[r2SCAN] a-Ga-Zn-O (cation ratio Ga:Zn = 1:1), O atom (bonded to 2 Ga and 1 Zn; 3.76 Å from the defect) at an O vacancy (charge 0; the missing O was bonded to 2 Ga and 1 Zn; nearest metals Ga at 1.4 Å, Zn at 1.9 Å, Ga at 2.0 Å, Ga at 3.3 Å and Ga at 3.4 Å) (remark: such values missed their lab check; a learned potential made the glass): quadrupole coupling C_Q of ¹⁷O = 5.42 MHz, field-gradient asymmetry η = 0.42
[r2SCAN-D4//ωB97X-D3(BJ)] gas-phase protolysis Ni(CH2CHCH2)Cp + CH3CH(CH3)OH → Ni(CH3CH(CH3)O)Cp + CH3CHCH2 (remark: the same calculation in ωB97M-V missed its lab check on activation energies; spin-contaminated): activation enthalpy at 298 K (from separated reactants, singlet path) = 55.8 kJ/mol
[r2SCAN+rVV10] shorted metal-ferroelectric-metal structure of Pca2_1 Hf0.5Zr0.5O2(001) with Ti-terminated TiN(111) as top and bottom electrodes, 8 cation planes thick, ordered alloy, rock-salt TiN strained to fit the film, abrupt single-domain model, polarization counted from cubic fluorite, with La in place of all the outermost cations and 1/2 O removed for each outermost cation at its top interface, polarized away from the top interface, at the interface that the polarization points away from (remark: not checked against measurements; the film became distorted at an interface; the film reconstructed here): areal density of contacts from the film's O to the electrode's Ti = 15.1 per nm², shortest length of contacts from the film's O to the electrode's Ti = 2.07 Å, mean length of contacts from the film's O to the electrode's Ti = 2.12 Å, areal density of contacts from the film's La to the electrode's Ti = 29.0 per nm², shortest length of contacts from the film's La to the electrode's Ti = 3.12 Å, mean length of contacts from the film's La to the electrode's Ti = 3.81 Å
[r2SCAN+rVV10] (2×2)-O/Ru(0001), 0.25 ML in hcp hollow sites, gain peak (mostly the C-C stretch of CH bonded to two C and Pt; the 2nd highest in wavenumber of 3 such) in the infrared difference spectrum (after less before, reacting groups only, field normal to the surface, 20 cm-1 line width) of the step Pt(MeCp)Me3 → Pt(MeCp)Me2* + Me*, 1.0 nm² surface cell (remark: not checked against measurements; the product may have lower forms): infrared intensity gained (per cell, as that of one line of the same height) = 1.6 km/mol